First-principles data

Q: What does r²SCAN give for Pd₆GeSiP (space group No. 174)?
A: The net moment is 0.0 μB/atom.

Q: What does r²SCAN give for YCuTe₂ (space group No. 10)?
A: The net moment is 0.0 μB/atom.

Task: estimate the r²SCAN result for YFe3Si2 (space group P6/mmm).
Answer: net moment 0.0 μB/atom

Q: What does r2SCAN+rVV10 give for KHSO₄·H₂O (space group No. 1)?
A: The net moment is 0.0 μB/atom.